Relaxed structures from a DFT study of Ge on Ga's site at the Ga core of the Lomer edge dislocation in GaAs (F-43m)

They can include metastable forms and reference structures, such as a clean host or a free molecule. Learned potentials proposed many of the starting structures, and made any amorphous part.

The defect in the dipole's cell (As280Ga279Ge, charge +1), relaxed in r2SCAN:
560
Lattice="19.9079 -20.1493 -2.0116 19.9108 20.1493 1.9971 0 0 16.0337" pbc="T T T"
Ga 19.949 -18.003 -0.007
As 22.044 -16.565 -0.009
As 18.072 -16.511 -0.008
Ga 20.443 -12.251 -0.008
Ga 24.434 -12.285 -0.009
Ga 16.548 -12.145 -0.005
Ga 12.633 -11.983 -0.005
As 26.512 -10.884 -0.01
As 18.534 -10.756 -0.006
As 22.455 -10.814 -0.009
As 10.615 -10.679 -0.003
As 14.639 -10.681 -0.004
Ga 8.605 -6.683 -0.017
Ga 12.625 -6.683 -0.02
Ga 16.513 -6.571 -0.005
Ga 20.375 -6.478 -0.008
Ga 24.381 -6.47 -0.01
Ga 28.469 -6.379 -0.011
Ga 32.582 -6.379 -0.012
As 10.614 -5.372 -0.003
As 6.714 -5.225 0.005
As 14.516 -5.226 0.003
As 18.36 -5.037 -0.007
As 22.321 -5.027 -0.008
As 26.358 -4.975 -0.01
As 34.693 -4.976 -0.012
As 30.526 -4.855 -0.011
Ga 9.402 -1.229 0.016
Ga 11.833 -1.231 0.018
Ga 5.547 -0.82 0.003
Ga 15.684 -0.819 -0.002
Ga 1.538 -0.742 0
Ga 19.694 -0.742 -0.006
Ga 23.729 -0.699 -0.009
Ga 37.322 -0.698 -0.013
Ga 27.821 -0.622 -0.01
Ga 33.232 -0.622 -0.012
As 19.552 -19.403 1.997
Ga 18.292 -15.096 1.997
Ga 22.259 -15.142 1.996
As 20.329 -13.674 1.996
As 24.348 -13.74 1.994
As 16.476 -13.519 1.999
Ga 18.535 -9.363 1.998
Ga 22.458 -9.369 1.995
Ga 26.502 -9.394 1.994
Ga 10.615 -9.335 1.998
Ga 14.627 -9.328 1.994
As 8.612 -8.009 1.997
As 12.618 -8.009 1.994
As 16.581 -7.934 2
As 20.473 -7.901 1.996
As 24.466 -7.93 1.994
As 28.512 -7.876 1.993
Ga 10.614 -4.005 2.014
Ga 6.833 -3.86 2.009
Ga 14.398 -3.86 2.007
Ga 18.168 -3.626 1.999
Ga 22.135 -3.597 1.996
Ga 26.224 -3.52 1.994
Ga 34.828 -3.521 1.992
Ga 30.526 -3.362 1.993
As 8.781 -2.508 2.006
As 12.449 -2.511 2.008
As 5.113 -2.211 2.005
As 16.118 -2.211 2
As 20.053 -2.147 1.997
As 24.061 -2.117 1.995
As 36.989 -2.117 1.991
As 28.225 -2.023 1.994
As 32.827 -2.024 1.992
Ga 8.189 1.911 2.003
Ga 13.043 1.91 2.001
Ga 4.054 2.099 2.004
Ga 17.179 2.099 1.998
Ga 21.192 2.146 1.996
Ga 25.129 2.204 1.996
Ga 35.923 2.205 1.99
Ga 28.791 2.682 1.993
Ga 32.258 2.679 1.992
As 10.616 3.107 1.999
As 6.244 3.464 1.999
As 14.988 3.464 1.996
As 19.096 3.584 1.997
As 23.068 3.637 1.996
As 26.768 3.933 1.994
As 34.281 3.931 1.992
As 30.526 4.277 1.993
Ga 8.601 7.72 2.001
Ga 12.632 7.72 2
Ga 16.707 7.864 1.998
Ga 20.699 7.898 1.997
Ga 24.592 8.005 1.996
Ga 28.509 8.166 1.994
As 10.617 9.243 2
As 14.629 9.264 1.999
As 18.686 9.334 1.998
As 22.607 9.394 1.996
As 26.502 9.468 1.996
Ga 24.629 13.578 1.996
Ga 16.762 13.679 1.999
Ga 20.767 13.671 1.997
As 18.821 15.122 1.997
As 22.781 15.112 1.997
Ga 19.948 -18.002 4.001
As 22.043 -16.565 4
As 18.071 -16.51 4.002
Ga 20.442 -12.251 4
Ga 24.435 -12.286 3.999
Ga 16.544 -12.139 4.001
Ga 12.631 -11.978 4.002
As 26.512 -10.885 3.998
As 18.533 -10.755 4.002
As 22.455 -10.815 3.999
As 10.615 -10.671 4.004
As 14.635 -10.673 4
Ga 8.627 -6.672 4.006
Ga 12.602 -6.671 4.003
Ga 16.505 -6.564 4.003
Ga 20.374 -6.477 4
Ga 24.381 -6.47 3.999
Ga 28.469 -6.379 3.998
Ga 32.581 -6.379 3.996
As 10.614 -5.365 4
As 6.723 -5.224 4.007
As 14.508 -5.224 4.005
As 18.36 -5.037 4.002
As 22.322 -5.028 4
As 26.358 -4.975 3.998
As 34.692 -4.976 3.996
As 30.525 -4.855 3.997
Ga 9.399 -1.228 4.011
Ga 11.834 -1.229 4.013
Ga 5.548 -0.819 4.009
Ga 15.682 -0.819 4.004
Ga 1.536 -0.742 4.008
Ga 19.696 -0.742 4.002
Ga 23.73 -0.698 4
Ga 37.321 -0.698 3.995
Ga 27.821 -0.621 3.998
Ga 33.231 -0.622 3.996
As 7.747 0.532 4.007
As 13.484 0.532 4.004
As 3.674 0.696 4.008
As 17.557 0.697 4.001
As 21.588 0.746 4
As 25.624 0.818 4
As 35.428 0.818 3.995
As 29.281 1.346 3.998
As 31.767 1.343 3.997
Ga 10.616 4.636 4.005
Ga 6.405 4.91 4.005
Ga 14.827 4.909 4.002
Ga 18.882 5.007 4.001
Ga 22.849 5.052 4.001
Ga 26.678 5.305 3.998
Ga 34.373 5.304 3.996
Ga 30.526 5.576 3.997
As 8.582 6.213 4.005
As 12.65 6.213 4.003
As 16.792 6.409 4.001
As 20.812 6.475 4.001
As 24.664 6.631 4
As 28.516 6.836 3.999
As 32.536 6.836 3.997
Ga 10.617 10.747 4.005
Ga 14.64 10.754 4.003
Ga 18.684 10.78 4.002
Ga 22.606 10.787 4
Ga 26.514 10.82 3.995
As 16.676 12.219 4.003
As 20.668 12.248 4.001
As 24.561 12.215 4.001
As 12.63 12.273 4.004
Ga 22.974 16.523 4.002
Ga 19.007 16.553 4.002
As 21.089 18.002 4.001
As 19.552 -19.403 6.005
Ga 18.29 -15.093 6.005
Ga 22.258 -15.142 6.004
As 20.328 -13.673 6.005
As 24.348 -13.74 6.004
As 16.473 -13.515 6.007
Ga 18.534 -9.361 6.006
Ga 22.458 -9.368 6.003
Ga 26.502 -9.394 6.002
Ga 10.615 -9.33 6.008
Ga 14.629 -9.331 6.006
As 8.606 -8.015 6.009
As 12.624 -8.014 6.007
As 16.581 -7.933 6.007
As 20.474 -7.901 6.004
As 24.466 -7.93 6.003
As 28.512 -7.876 6.002
Ga 10.615 -4.025 6.008
Ga 6.839 -3.859 6.009
Ga 14.393 -3.859 6.007
Ga 18.167 -3.624 6.005
Ga 22.135 -3.596 6.004
Ga 26.224 -3.52 6.002
Ga 34.828 -3.521 6
Ga 30.526 -3.362 6.001
As 8.789 -2.513 6.008
As 12.441 -2.514 6.009
As 5.115 -2.213 6.011
As 16.116 -2.212 6.006
As 20.053 -2.147 6.005
As 24.061 -2.117 6.004
As 36.989 -2.117 5.999
As 28.225 -2.023 6.002
As 32.827 -2.024 6
Ga 8.185 1.916 6.01
Ga 13.047 1.916 6.007
Ga 4.053 2.1 6.012
Ga 17.18 2.1 6.005
Ga 21.193 2.147 6.005
Ga 25.129 2.205 6.004
Ga 35.922 2.206 5.999
Ga 28.791 2.683 6.002
Ga 32.258 2.68 6.001
As 10.616 3.107 6.009
As 6.24 3.468 6.01
As 14.991 3.467 6.007
As 19.098 3.585 6.006
As 23.069 3.638 6.006
As 26.769 3.934 6.003
As 34.28 3.933 6.001
As 30.526 4.279 6.002
Ga 8.601 7.719 6.009
Ga 12.632 7.718 6.008
Ga 16.707 7.863 6.006
Ga 20.7 7.898 6.005
Ga 24.596 8.01 6.002
Ga 28.51 8.171 6.001
As 10.617 9.242 6.009
As 14.629 9.264 6.007
As 18.686 9.334 6.006
As 22.608 9.395 6.004
As 26.505 9.476 6
Ga 24.637 13.586 6.004
Ga 16.761 13.679 6.007
Ga 20.768 13.672 6.006
As 18.82 15.122 6.006
As 22.781 15.111 6.005
Ga 19.949 -18.003 8.009
As 22.044 -16.565 8.009
As 18.072 -16.511 8.009
Ga 20.442 -12.25 8.009
Ga 24.434 -12.284 8.007
Ga 16.544 -12.139 8.012
Ga 12.631 -11.978 8.012
As 26.512 -10.884 8.007
As 18.532 -10.754 8.01
As 22.455 -10.814 8.008
As 10.615 -10.671 8.013
As 14.635 -10.673 8.013
Ga 8.628 -6.672 8.013
Ga 12.603 -6.671 8.01
Ga 16.505 -6.564 8.01
Ga 20.374 -6.477 8.008
Ga 24.381 -6.47 8.007
Ga 28.469 -6.379 8.006
Ga 32.581 -6.379 8.005
As 10.615 -5.365 8.016
As 6.723 -5.224 8.011
As 14.508 -5.224 8.009
As 18.36 -5.037 8.008
As 22.322 -5.028 8.008
As 26.358 -4.975 8.006
As 34.692 -4.976 8.004
As 30.525 -4.855 8.005
Ga 9.398 -1.229 8.005
Ga 11.833 -1.229 8.006
Ga 5.548 -0.819 8.013
Ga 15.682 -0.818 8.008
Ga 1.536 -0.742 8.015
Ga 19.696 -0.742 8.009
Ga 23.73 -0.698 8.008
Ga 37.321 -0.698 8.003
Ga 27.821 -0.622 8.006
Ga 33.231 -0.621 8.004
As 7.747 0.531 8.013
As 13.484 0.531 8.01
As 3.674 0.696 8.016
As 17.557 0.697 8.009
As 21.588 0.746 8.009
As 25.625 0.817 8.008
As 35.427 0.818 8.002
As 29.281 1.346 8.006
As 31.767 1.343 8.005
Ga 10.616 4.636 8.012
Ga 6.405 4.91 8.015
Ga 14.828 4.909 8.012
Ga 18.883 5.008 8.01
Ga 22.852 5.056 8.009
Ga 26.679 5.307 8.007
Ga 34.371 5.306 8.004
Ga 30.526 5.579 8.005
As 8.582 6.213 8.014
As 12.65 6.213 8.013
As 16.793 6.409 8.012
As 20.813 6.476 8.01
As 24.666 6.635 8.007
As 28.516 6.839 8.006
As 32.535 6.84 8.005
Ga 10.617 10.747 8.013
Ga 14.64 10.755 8.012
Ga 18.684 10.78 8.01
Ga 22.607 10.789 8.008
Ga 26.512 10.818 8.007
As 16.676 12.219 8.011
As 20.667 12.248 8.009
As 24.561 12.217 8.007
As 12.63 12.273 8.012
Ga 22.975 16.525 8.009
Ga 19.007 16.553 8.01
As 21.089 18.002 8.009
As 19.553 -19.403 10.014
Ga 18.292 -15.096 10.013
Ga 22.259 -15.141 10.012
As 20.329 -13.673 10.013
As 24.347 -13.738 10.012
As 16.476 -13.519 10.014
Ga 18.535 -9.363 10.014
Ga 22.458 -9.368 10.012
Ga 26.502 -9.394 10.011
Ga 10.615 -9.335 10.019
Ga 14.627 -9.329 10.019
As 8.612 -8.009 10.022
As 12.618 -8.009 10.019
As 16.581 -7.934 10.013
As 20.473 -7.9 10.013
As 24.466 -7.929 10.011
As 28.512 -7.875 10.01
Ga 10.615 -4.005 10.001
Ga 6.833 -3.86 10.009
Ga 14.399 -3.86 10.008
Ga 18.168 -3.626 10.012
Ga 22.135 -3.597 10.012
Ga 26.224 -3.52 10.01
Ga 34.828 -3.521 10.008
Ga 30.526 -3.362 10.01
As 8.782 -2.509 10.01
As 12.449 -2.51 10.011
As 5.113 -2.212 10.017
As 16.118 -2.211 10.012
As 20.053 -2.147 10.013
As 24.061 -2.117 10.012
As 36.989 -2.117 10.007
As 28.225 -2.023 10.011
As 32.827 -2.024 10.009
Ga 8.189 1.91 10.017
Ga 13.043 1.911 10.014
Ga 4.054 2.099 10.019
Ga 17.179 2.099 10.013
Ga 21.192 2.147 10.012
Ga 25.129 2.205 10.012
Ga 35.922 2.206 10.006
Ga 28.792 2.683 10.01
Ga 32.258 2.68 10.009
As 10.615 3.107 10.018
As 6.243 3.464 10.021
As 14.988 3.464 10.018
As 19.096 3.584 10.014
As 23.068 3.638 10.013
As 26.769 3.934 10.01
As 34.28 3.933 10.008
As 30.526 4.279 10.009
Ga 8.601 7.72 10.017
Ga 12.632 7.72 10.016
Ga 16.708 7.865 10.015
Ga 20.7 7.899 10.013
Ga 24.597 8.011 10.013
Ga 28.51 8.171 10.011
As 10.617 9.243 10.017
As 14.629 9.265 10.016
As 18.687 9.335 10.015
As 22.608 9.396 10.012
As 26.506 9.476 10.014
Ga 24.637 13.586 10.01
Ga 16.761 13.679 10.015
Ga 20.768 13.672 10.013
As 18.82 15.122 10.014
As 22.781 15.111 10.012
Ga 19.949 -18.003 12.018
As 22.044 -16.565 12.017
As 18.072 -16.511 12.017
Ga 20.443 -12.251 12.017
Ga 24.434 -12.284 12.016
Ga 16.548 -12.145 12.018
Ga 12.633 -11.983 12.02
As 26.512 -10.884 12.015
As 18.534 -10.756 12.018
As 22.455 -10.814 12.016
As 10.615 -10.679 12.019
As 14.639 -10.681 12.018
Ga 8.605 -6.683 12.036
Ga 12.625 -6.683 12.033
Ga 16.513 -6.571 12.018
Ga 20.374 -6.478 12.017
Ga 24.381 -6.47 12.015
Ga 28.469 -6.378 12.014
Ga 32.582 -6.379 12.013
As 10.615 -5.372 12.018
As 6.714 -5.224 12.014
As 14.516 -5.226 12.012
As 18.36 -5.037 12.017
As 22.321 -5.027 12.016
As 26.358 -4.975 12.015
As 34.693 -4.976 12.013
As 30.525 -4.855 12.014
Ga 9.4 -1.229 11.999
Ga 11.832 -1.23 12.001
Ga 5.547 -0.82 12.019
Ga 15.684 -0.819 12.014
Ga 1.537 -0.742 12.023
Ga 19.695 -0.742 12.017
Ga 23.729 -0.699 12.016
Ga 37.322 -0.698 12.011
Ga 27.821 -0.622 12.015
Ga 33.232 -0.622 12.013
As 7.747 0.528 12.03
As 13.483 0.529 12.027
As 3.675 0.697 12.025
As 17.556 0.697 12.018
As 21.587 0.746 12.017
As 25.624 0.817 12.017
As 35.428 0.818 12.011
As 29.281 1.346 12.014
As 31.768 1.343 12.013
Ga 10.616 4.639 12.019
Ga 6.405 4.912 12.022
Ga 14.828 4.912 12.019
Ga 18.882 5.008 12.018
Ga 22.849 5.053 12.017
Ga 26.678 5.305 12.015
Ga 34.373 5.304 12.012
Ga 30.526 5.576 12.014
As 8.582 6.215 12.022
As 12.65 6.214 12.021
As 16.793 6.411 12.019
As 20.812 6.476 12.018
As 24.664 6.631 12.015
As 28.516 6.836 12.014
As 32.536 6.836 12.012
Ga 10.617 10.748 12.021
Ga 14.64 10.755 12.02
Ga 18.684 10.78 12.019
Ga 22.607 10.787 12.016
Ga 26.514 10.82 12.02
As 16.676 12.219 12.02
As 20.668 12.249 12.018
As 24.561 12.216 12.014
As 12.63 12.274 12.021
Ga 22.974 16.523 12.015
Ga 19.007 16.552 12.018
As 21.089 18.002 12.017
As 19.553 -19.403 14.022
Ga 18.292 -15.096 14.022
Ga 22.259 -15.141 14.021
As 20.329 -13.673 14.021
As 24.348 -13.739 14.02
As 16.476 -13.52 14.023
Ga 18.538 -9.365 14.023
Ga 22.459 -9.369 14.02
Ga 26.502 -9.394 14.019
Ga 10.615 -9.345 14.025
Ga 14.639 -9.343 14.023
As 8.603 -8.032 14.026
As 12.627 -8.032 14.024
As 16.583 -7.936 14.023
As 20.474 -7.901 14.021
As 24.466 -7.93 14.02
As 28.512 -7.875 14.019
Ge 10.616 -4.031 14.024
Ga 6.825 -3.889 14.026
Ga 14.409 -3.89 14.024
Ga 18.159 -3.628 14.022
Ga 22.13 -3.597 14.021
Ga 26.222 -3.52 14.019
Ga 34.83 -3.521 14.017
Ga 30.526 -3.363 14.018
As 8.788 -2.519 14.025
As 12.445 -2.521 14.026
As 5.132 -2.21 14.028
As 16.099 -2.209 14.023
As 20.044 -2.147 14.022
As 24.057 -2.117 14.02
As 36.993 -2.117 14.016
As 28.224 -2.023 14.019
As 32.828 -2.024 14.017
Ga 8.189 1.921 14.027
Ga 13.042 1.921 14.024
Ga 4.054 2.1 14.029
Ga 17.179 2.1 14.022
Ga 21.191 2.146 14.021
Ga 25.129 2.205 14.021
Ga 35.923 2.205 14.015
Ga 28.791 2.682 14.018
Ga 32.258 2.679 14.017
As 10.615 3.112 14.025
As 6.241 3.469 14.027
As 14.99 3.468 14.024
As 19.096 3.585 14.022
As 23.068 3.638 14.021
As 26.768 3.933 14.019
As 34.281 3.932 14.017
As 30.526 4.277 14.018
Ga 8.601 7.721 14.026
Ga 12.632 7.72 14.025
Ga 16.707 7.864 14.023
Ga 20.699 7.898 14.022
Ga 24.592 8.005 14.019
Ga 28.509 8.166 14.019
As 10.617 9.244 14.025
As 14.629 9.265 14.024
As 18.686 9.335 14.023
As 22.607 9.395 14.02
As 26.502 9.468 14.018
Ga 24.629 13.579 14.018
Ga 16.762 13.679 14.024
Ga 20.767 13.671 14.022
As 18.821 15.122 14.022
As 22.781 15.112 14.021
As 7.748 0.528 16.024
As 13.484 0.529 16.021
As 3.675 0.697 16.032
As 17.556 0.697 16.026
As 21.587 0.746 16.025
As 25.623 0.817 16.025
As 35.428 0.818 16.019
As 29.281 1.345 16.023
As 31.767 1.343 16.022
Ga 10.616 4.639 16.032
Ga 6.405 4.912 16.032
Ga 14.827 4.911 16.028
Ga 18.882 5.008 16.027
Ga 22.849 5.052 16.026
Ga 26.677 5.304 16.023
Ga 34.373 5.303 16.021
Ga 30.526 5.575 16.022
As 8.582 6.215 16.03
As 12.65 6.214 16.029
As 16.793 6.41 16.028
As 20.812 6.476 16.026
As 24.664 6.631 16.024
As 28.516 6.834 16.023
As 32.536 6.835 16.021
Ga 10.617 10.748 16.03
Ga 14.64 10.755 16.029
Ga 18.683 10.78 16.027
Ga 22.604 10.785 16.025
Ga 26.502 10.806 16.024
As 16.676 12.219 16.028
As 20.667 12.248 16.026
As 24.558 12.214 16.024
As 12.63 12.273 16.029
Ga 22.984 16.522 16.026
Ga 19.012 16.552 16.027
As 21.098 18.002 16.026
